We ran PET-OMat-S (machine-learned potential) on CrMoW [P3m1, #156] (remark: without LO-TO splitting) and found that its ω_max(Γ) is 268 cm-1. We ran PBEsol on ordered Rb0.5K0.5PtO2 [Amm2, #38] (remark: without LO-TO splitting) and found that its ω_max(Γ) is 630 cm-1. We ran EAM (force field) on ordered Ta2W0.5Mo0.5 [P4/mmm, #123] (remark: without LO-TO splitting) and found that its ω_max(Γ) is 184 cm-1. When Ga2PtY2 [C2/m, #12] is calculated with PBEsol (remark: without LO-TO splitting), the ω_max(Γ) is 220 cm-1. We ran PET-MAD-S 1.6 (machine-learned potential) on InIr2Hf [I4/mmm, #139] (remark: without LO-TO splitting) and found that its ω_max(Γ) is 188 cm-1. We ran PET-MAD-S 1.6 (machine-learned potential) on ordered In2S1.5Se1.5 [C2, #5] (remark: without LO-TO splitting) and found that its ω_max(Γ) is 305 cm-1. When CaHgBr2 [R-3m] is calculated with PET-OMat-S (machine-learned potential) (remark: without LO-TO splitting), the ω_max(Γ) is 226 cm-1. When MgZrRhIn [F-43m] is calculated with PBEsol (remark: without LO-TO splitting), the ω_max(Γ) is 297 cm-1. We ran PBEsol on GaFe4Ti3 [P4/mmm, #123] (remark: without LO-TO splitting) and found that its ω_max(Γ) is 383 cm-1. We ran PBEsol on TaKN2 [I-42d, #122] (remark: without LO-TO splitting) and found that its ω_max(Γ) is 1023 cm-1. We ran SevenNet-l3i5 (machine-learned potential) on ZnLaCa [I4mm, #107] (remark: without LO-TO splitting) and found that its ω_max(Γ) is 120 cm-1. We ran PET-OMAD-S (machine-learned potential) on SnCuSb2 [I-42d, #122] (remark: without LO-TO splitting) and found that its ω_max(Γ) is 218 cm-1.